DFT results

[r2SCAN+rVV10] ZrTaTe₄ (space group P-3m1, #164): nearest-neighbour Ta–Te distance = 2.81 Å, nearest-neighbour Zr–Te distance = 2.88 Å
[r2SCAN meta-GGA] SrCa₂Ge (space group Cmcm, #63): nearest-neighbour Ca–Ge distance = 3.10 Å, nearest-neighbour Sr–Ge distance = 3.40 Å